Calculated properties

Q: What does MS0 give for W2MoVTe8 [P3m1] (-1.5% biaxial strain in the (0001) plane) (remark: doubtful: the gap is so narrow that the bands may be crossed or inverted)?
A: The calculated band gap Eg is 0.10 eV.

Q: What does DFT-LDA give for a sheet of Pt2SSe3?
A: The calculated minimum vertical band gap is 1.537 eV.